With HSE06, we obtain for Al4ZnAs4S in R3m (+2.4% equibiaxial strain in (0001)) a calculated band gap Eg of 2.24 eV.
With r²SCAN+D3(BJ)-ATM, we obtain for inverse spinel In2MgO4 in Imma a calculated band gap Eg of 2.04 eV.